Computed values

At the revPBE level, tetragonal ordered CdS0.5Se0.5(110) (P4/mmm, No. 123) (slab thickness = 5.5 Å) shows an E_vac − E_VBM of 5.14 eV.